crystal, space group, functional, volume per atom [Å^3/atom]
Na2LiScCl6, Fm-3m, r²SCAN, 24.1